First-principles data

HSE predicts that orthorhombic Pca2_1 HfO2 with Al and Si on 12.5% and 6.25% of the cation sites and compensating V_O on 3.12% of the O sites (0 GPa, Hf26Al4Si2O62 quasirandom supercell, single configuration, single domain, 1-axis on the long axis, 3-axis on the polarization vector as defined from cubic fluorite) (remark: not checked against measurements; the polar phase is strongly distorted) has a stress-form piezoelectric constant (e33) of -1.53 C/m², a stress-form piezoelectric constant (e31) of -1.65 C/m², a stress-form piezoelectric constant (e32) of -1.35 C/m², a stress-form piezoelectric constant (e15) of -0.61 C/m² and a stress-form piezoelectric constant (e24) of 0.62 C/m².
r²SCAN+rVV10 gives wurtzite Ga0.75Sc0.25N alloyed with In at 8.33% of the cation sites (single-domain, fully relaxed Ga32Sc12In4N48 supercell, one special quasi-random structure) (remark: not checked against measurements) a stress-form piezoelectric constant (e33) of 1.54 C/m², a stress-form piezoelectric constant (e31) of -0.53 C/m², a stress-form piezoelectric constant (e15) of -0.29 C/m² and a piezoelectric stress constant e31,f of a clamped thin film of -1.24 C/m².
r²SCAN gives Pca2₁ Hf0.5Zr0.5O2 with 12.5% Sc on cation sites, compensated by vacancies on 3.12% of O sites ((111)-oriented film, ε = +2% (biaxial), one Hf14Zr14Sc4O62 special quasirandom structure, monodomain, x1 along the long cell axis, x3 along P referenced to fluorite) (remark: not checked against measurements; the polar phase is strongly distorted; functionals disagree widely) a stress-form piezoelectric constant (e33) of -1.24 C/m².
GGA-PBEsol predicts that Pca2₁ HfO2 with 3.12% Mg on cation sites, compensated by vacancies on 1.56% of O sites ((111)-oriented film, ε = -1% (biaxial), one Hf31MgO63 special quasirandom structure, monodomain, x1 along the long cell axis, x3 along P referenced to fluorite) (remark: not checked against measurements) has a stress-form piezoelectric constant (e33) of -1.35 C/m², a stress-form piezoelectric constant (e31) of -1.23 C/m², a stress-form piezoelectric constant (e32) of -1.36 C/m², a stress-form piezoelectric constant (e15) of -0.18 C/m² and a stress-form piezoelectric constant (e24) of 0.66 C/m².